## TiCo2Ni [I-4m2]
DFT (PBEsol) results
volume: 11.3 Å³ per atom

## Pb4SnSeTe4 [I4/mmm]
DFT (PBEsol) results
volume: 32.2 Å³ per atom